Calculated properties

r²SCAN predicts that Ca3TiO5 in R-3m has an E_f of -3.19 eV per atom. r²SCAN predicts that BC3N in R3m, rhombohedral has an E_f of -0.55 eV per atom. r²SCAN+rVV10 gives Nb2Ni3P4 in P21/m, monoclinic an E_f of -0.77 eV per atom. r²SCAN gives LiScSn in F-43m, cubic an E_f of -0.46 eV per atom. r²SCAN gives beta-C2CuRb an E_f of 0.24 eV per atom. r²SCAN+rVV10 gives tainiolite (F2KLiMg2O10Si4) an E_f of -3.16 eV per atom. r²SCAN predicts that BF18Rh5 in P-1, triclinic has an E_f of -2.00 eV per atom. r²SCAN+rVV10 gives NiFeAl2S5 in Cm an E_f of -0.91 eV per atom.